DFT results

Crystal, Symmetry, Case, Method, Result
PbCuOS, "Pmmm, no. 47", -, SevenNet-0 (machine-learned potential), lowest optical phonon at the zone centre (negative if imaginary) -160.1 cm⁻¹
ScInGa₂O₆, "R3, no. 146", R3 atomic arrangement with 100% mixed pairs, MACE-MPA-0 (machine-learned potential), volume 11.2 Å³ per atom
HfNb₂TaC₄, "R3m, no. 160", lattice parameters set to HfNb₂VC₄ values, LDA, density of states within about 0.2 eV of the Fermi level 0.293 states/eV per atom
Na₂Mg₃Te₄, "P4̄3m, no. 215", -, LDA, lowest optical phonon at the zone centre (negative if imaginary) 53.32 cm⁻¹